Calculated properties

1. polar orthorhombic (Pca21) Hf0.5Zr0.5O2 with In on 18.8% of the cation sites and compensating vacancies on 4.69% of the O sites, stress-free, one quasi-random Hf13Zr13In6O61 cell, uniform polarization reversal with the polar and spacer layers swapping roles: HSE06 on r2SCAN+rVV10 geometries (remark: the polar phase is strongly distorted; a more distorted form of the stress-free polar phase is lower) calculated band gap (at the transition state) 4.63 eV